Simulation summary

Within PBE+D3(BJ), an isolated sheet of YCBr [C2/m, monoclinic] (1 layer) is found to have a density of states within about 0.2 eV of the Fermi level of 0.267 states/eV per atom.
a PdCoO2 delafossite(11-20) slab (5.6 Å film) was studied in PBEsol, where its density of states within about 0.2 eV of the Fermi level equals 0.662 states/eV per atom, its spin polarisation near the Fermi level equals -37.49 % and its largest spin moment on one atom equals 1.388 μB.
an AlTaN2O(010) slab [Cc, monoclinic] (6.1 Å film) was studied in B3LYP, where its ionization potential equals 5.86 eV.
A neutral C vacancy in MgTiCo6C2 [P4/mmm] (40-atom cell, from the pure elements) was studied in r2SCAN (remark: doubtful: it includes the strain energy of another functional's geometry), where its formation energy equals -0.80 eV.
As measured, bulk GaP (F-43m) has a smallest direct gap of 2.78 eV (298 K, at zone centre). Within GLLB-SC, the (110) surface of zinc-blende GaP [F-43m] (7.8 Å film) is found to have a calculated smallest direct gap of 2.766 eV.
A neutral Cr interstitial in CrF3 [R-3c] (32-atom cell) was studied in r2SCAN, where its net spin moment of the cell equals 30 μB and its largest spin moment on one atom equals 3.111 μB.
Within RPBE, FeCo2O4 [Fd-3m] is found to have a density of states within about 0.4 eV of the Fermi level of 0.472 states/eV per atom, a spin polarisation near the Fermi level of -85.34 % and a largest spin moment on one atom of 3.417 μB.
Within PBEsol, C49 zirconium disilicide is found to have a density of states within about 0.2 eV of the Fermi level of 0.222 states/eV per atom.
Boron on the carbon site (BC) in Si3C [P3m1, trigonal] (1 in 9) was studied in PBE, where its lattice constant a equals 3.418 Å, its lattice constant c equals 5.925 Å, its mean distance from the doped site to its 4 nearest neighbours equals 2.065 Å and its change in volume per atom equals 0.889 %.
VAg3 [Pm-3m] was studied in PBE, where its lowest optical phonon at the zone centre (negative if imaginary) equals 103.8 cm⁻¹.
Within HSE06@PBE, Ge substituting for Si (site 2 of 5) in SnSi5C6 [P3m1] (1 in 20) is found to have a calculated widest gap near the Fermi level of 1.631 eV and a calculated gap between filled and empty levels of 1.631 eV.
An isolated sheet of BiSbTe3 [C2/m, monoclinic] (2 layers) was studied in r²SCAN+rVV10, where its electron affinity equals 4.33 eV.
Within PBE, neutral magnesium on the lanthanum site (MgLa) (10-fold site) in La4MgOS6 [P63mc, hexagonal] (24-atom cell, from the pure elements) is found to have a formation energy of 4.24 eV.
Experimentally, GaSb (F-43m) has an ionisation energy of 4.76 eV. a 2H-gallium antimonide(10-10) slab (3.8 Å film) was studied in PBEsol, where its ionization potential equals 4.99 eV.
Within r2SCAN, Nb2Cr2CN [P4mm, tetragonal] is found to have a volume of 11.3 Å³/atom.
Within PBE, a neutral niobium vacancy (VNb) in Nb2CSn MAX phase (32-atom cell) is found to have a density of states within about 0.4 eV of the Fermi level of 0.511 states/eV per atom.
Within PBEsol, the (010) surface of FeB-type TiSi [Pnma] (5.4 Å film) is found to have a work function of 4.16 eV.
a WTiO4(100) slab [Imm2, orthorhombic] (6.0 Å film) was studied in PBEsol, where its mean distance to the nearest neighbour equals 1.827 Å, its distance between the film's outermost nuclei equals 5.273 Å and its shortest distance between two atoms equals 1.763 Å.
NbMoW2Te8 [Pm] was studied in r²SCAN+D3(BJ)-ATM, where its calculated band gap equals 0.00 eV.
Experiment gives Bi (phase not stated) a mean surface energy of 0.5 J/m² (513 K). Within PBEsol, a rhombohedral bismuth(0001) slab (15.5 Å film) is found to have a surface energy of 0.30 J/m2.
Within PBEsol, Ga3AlN2P2 [P3m1, trigonal] is found to have an elastic constant C33 of 244.1 GPa, an elastic constant C44 of 54.68 GPa, a Poisson's ratio (Hill average) of 0.270 and a Vickers hardness (empirical estimate) of 9.431 GPa.
a C54 titanium digermanide(001) slab (13.1 Å film) was studied in r2SCAN, where its work function equals 4.18 eV.
A neutral tin vacancy (VSn) (site 2 of 2) in PbSn3O8 [Cmmm, orthorhombic] (24-atom cell) was studied in PBE, where its mean outward shift of the defect site's first shell of neighbours equals 0.069 Å and its largest shift of a host atom equals 0.102 Å.
A neutral chromium vacancy (VCr) in alpha-chromia (40-atom cell) was studied in PBEsol, where its mean outward shift of the defect site's first shell of neighbours equals 0.098 Å and its largest shift of a host atom equals 0.127 Å.